gaseous Ag(PMe3) (name: (trimethylphosphine)silver) was studied in ωB97M-V//ωB97X-D3(BJ) (remark: not checked against measurements), where its vertical ionization energy equals 5.04 eV, its adiabatic ionization energy equals 4.99 eV, its EA_v equals 0.01 eV, its adiabatic electron affinity EA_ad (anion fragments into a weakly bound complex) equals 0.88 eV and its vertical detachment energy of the anion (weakly bound fragments) equals 1.28 eV. gaseous NbCl5(OH2) (name: aquapentachloroniobium) was studied in ωB97M-V//ωB97X-D3(BJ) (remark: not checked against measurements), where its vertical ionization energy equals 10.76 eV, its adiabatic ionization energy equals 9.75 eV, its EA_v equals 2.83 eV, its adiabatic electron affinity (AEA) equals 3.28 eV and its anion VDE equals 3.61 eV.